{"compound": "ordered AlSb0.5As0.5", "space_group": "P-4m2", "system": "substitutional cobalt impurity at the aluminum site (Co_Al), ordered alloy", "method": "r2SCAN+rVV10", "Bader charge on Co for defect charge state q = 0 [e]": 0.38, "Bader charge on Co for defect charge state q = -1 [e]": 0.44}